Simulation summary

Task: estimate the rev-vdW-DF2 result for an AbC BcA parallel bilayer of CdI2-structured CaBr2 (sites lettered from the bottom, anions in capitals) (remark: not checked against measurements).
Answer: ω_shear (rigid layers) 14.8 cm^-1 and layer-breathing mode (LBM) frequency for rigid layers 28.7 cm^-1

Task: estimate the optB86b-vdW result for a bilayer of GaSe-type GaInSe2 (Se-In-Ga-Se from the bottom) on GaSe-type GaInSe2 (Se-Ga-In-Se from the bottom) in AbbA CbbC stacking (sites lettered from the bottom, anions in capitals) (remark: not checked against measurements).
Answer: ω_shear (rigid layers) 12.9 cm^-1 and layer-breathing mode (LBM) frequency for rigid layers 23.0 cm^-1